Computed values

r2SCAN gives LaTeF (space group P-6m2) a calculated direct gap E_g^dir of 1.06 eV.

r2SCAN predicts that CaHfSiO5 (space group C2/c) has a calculated direct gap E_g^dir of 5.60 eV.

HSE06 predicts that trigonal Cd2I3 (space group P-3m1) has a calculated direct gap E_g^dir of 2.92 eV.

r2SCAN+rVV10 gives rhombohedral KBa3IO7 (space group R3m) (ISPIN = 1) a calculated direct gap E_g^dir of 3.03 eV.

HSE06 predicts that tetragonal K2NiH4 (space group I4/mmm) has a calculated direct gap E_g^dir of 3.08 eV.

HSE06 predicts that BiZnO2Cl (space group Pmmn) has a calculated direct gap E_g^dir of 2.85 eV.

HSE06 predicts that tetragonal ordered Cs0.2K0.8F (space group I4/m) has a calculated direct gap E_g^dir of 7.28 eV.

HSE06 gives tetragonal CsKMg2F6 (space group P4/mmm) a calculated direct gap E_g^dir of 9.28 eV.

HSE06 predicts that spinel MgIn2O4 (space group Fd-3m) has a calculated direct gap E_g^dir of 3.54 eV.

HSE06 gives monoclinic Na3Li(CO3)2 (space group C2/m) a calculated direct gap E_g^dir of 6.36 eV.

HSE06 predicts that orthorhombic CuBSeS (space group I2_12_12_1) has a calculated direct gap E_g^dir of 2.58 eV.

HSE06 gives trigonal lithium hexafluorostannate (Li2SnF6) (space group P-31m) a calculated direct gap E_g^dir of 7.90 eV.